DFT results

According to r2SCAN meta-GGA, K3NaSe2O6 [P-3] has an orientationally averaged effective hole mass (harmonic average) of 2.266 m_0. At the revTPSS level, a sheet of Ga4Se3Te3 (at the lattice parameters of Sb4Se3Te3) (remark: doubtful: a control may not isolate what it is meant to, or may not be quite as described) shows an orientationally averaged effective hole mass (harmonic average) of 0.442 m_0. At the r2SCAN meta-GGA level, cubic BaTiO3 [Pm-3m] (+1% uniaxial strain along [111]) (remark: doubtful) shows an orientationally averaged effective hole mass (harmonic average) of 1.149 m_0. At the DFT (PBEsol) level, AlGa3N5PSc2 [#143] shows an orientationally averaged effective hole mass (harmonic average) of 0.583 m_0. According to DFT (PBEsol), CdZn3O4 [Amm2] (on the lattice of MgZn3O4) has an orientationally averaged effective hole mass (harmonic average) of 0.223 m_0. According to DFT (PBEsol), HfO8SiZr2 [#6] has an orientationally averaged effective hole mass (harmonic average) of 2.034 m_0. At the TASK level, B1 MgS (+0.75% isotropic strain within the (111) plane) shows an orientationally averaged effective hole mass (harmonic average) of 0.578 m_0. According to DFT (PBEsol), beta-SbO2 [C2/c] (+0.8% uniaxial strain along [001]) has an orientationally averaged effective hole mass (harmonic average) of 1.309 m_0, an elastic strain energy of 0.247 meV atom⁻¹ and a uniaxial stress σ (positive in tension) of 1.056 GPa. According to DFT (PBE), Br2Li4Se2Sr [#123] has an orientationally averaged effective hole mass (harmonic average) of 0.859 m_0. According to DFT (PBEsol), a sheet of MoS6W2 (uniaxial Δa/a0 = +4.8%, with a the shortest lattice vector) has an orientationally averaged effective hole mass (harmonic average) of 2.180 m_0, an elastic strain energy of 24.94 meV atom⁻¹ and a 2D uniaxial stress σ (positive in tension) of 5.593 N/m. At the DFT (PBE) level, MgSSeZn [#156] (-1.5% isotropic strain within the (0001) plane) shows an orientationally averaged effective hole mass (harmonic average) of 0.525 m_0, an elastic strain energy of 3.583 meV atom⁻¹ and a mean in-plane normal stress in the tension-positive convention of -1.584 GPa. At the GLLB-SC level, Y4MgZnSe8 [F-43m] shows an orientationally averaged effective hole mass (harmonic average) of 0.512 m_0.